At the r2SCAN level, B2 Mo1 Ta1 in #38 shows a density of 11.53 g/cm³, an energy above competing phases of -5 meV/atom, a cohesive energy of 7.20 eV/atom and a states at Fermi level of 0.37 per eV per atom.

At the r2SCAN level, titanium monophosphide in #225 shows a volume of 15.5 Å³/atom.

According to r2SCANh, Na2 Ni7 O14 in #2 has a theoretical band gap of 1.45 eV.

At the r2SCAN level, the Ge2 Pt1 Zr1 (112) surface in #129 shows a work function of 4.46 eV.

At the phonons at Γ and the response to a field (r2SCAN+rVV10) level, Ag2 Si1 Te4 Zn1 in #82 (temperature: 300, carriers: electrons, doping: 19) shows a static permittivity, as AMSET was given it of 11.1 and a polar phonon's effective energy of 21 meV.

At the r2SCAN level, lautite (CuAsS) shows a density of 4.90 g/cm³, an energy above competing phases of -12 meV/atom and a cohesive energy of 3.48 eV/atom. Measurements on CuAsS (lautite, Pna21) find a density of 4.9 g/cm³.

According to r2SCAN+rVV10, the Li1 Te2 Tm1 (10-13) surface in #164 has a surface energy of 0.53 J/m2.

At the r2SCAN level, polonium dioxide in #225 shows a shear modulus of 83 GPa and a Young's modulus of 217 GPa.